DFT results

We ran AM05 on Mg2ZrO4 (Imma) and found that its mean electronic dielectric constant ε∞ is 3.656 and its directionally averaged long-wavelength refractive index is 1.912.
When trigonal elemental selenium (-0.8% biaxial strain in the (11-20) plane) is calculated with PBEsol+D3 (remark: doubtful: it relaxed to a cell whose proportions differ from the given one's by over 8%), the elastic strain energy is 1.034 meV/atom and the average in-plane stress (tensile positive) is -0.820 GPa.
When NaZnAs (P6_3/mmc) is calculated with mBEEF, the volume per atom is 21.8 Å^3/atom.
We ran DFT-r2SCAN on ordered Sc2Se0.5S2.5 (Pm) and found that its mean electronic dielectric constant ε∞ is 6.711 and its directionally averaged long-wavelength refractive index is 2.591.
When stannite-type CuZn2GaS4 is calculated with DFT-HSE06, the computed lowest direct bandgap is 2.653 eV.
When Cs2SiS3 (C2/m) is calculated with r2SCAN+D3(BJ)-ATM, the mean electronic dielectric constant ε∞ is 3.271 and the directionally averaged long-wavelength refractive index is 1.808.
When AlNbO4 (Cmmm) (-1.5% uniaxial strain along [100]) is calculated with DFT-r2SCAN, the volume per atom is 10.2 Å^3/atom.
We ran r2SCAN+D3(BJ) on MgScB4 (Pmmm) (1 + 1 superlattice) and found that its computed electronic band gap is 0.00 eV.
When M'-type yttrium orthotantalate (+3% shear strain between [010] and [100]) is calculated with PET-MAD-S 1.6 (machine-learned potential), the frequency of the lowest Γ-point optical mode (negative values denote imaginary frequencies) is 117.4 cm-1.
We ran sX-LDA on LiCuGa2Se4 (I-42m) and found that its CBM effective mass is 0.16 m_0.
When MgZrRuRh (F-43m) is calculated with r2SCAN-L, the computed electronic band gap is 0.00 eV.
We ran r2SCAN+SOC on GaSc3SeTe5 (Pm) (remark: doubtful: it includes the strain energy of another functional's geometry) and found that its formation enthalpy is -1.19 eV/atom.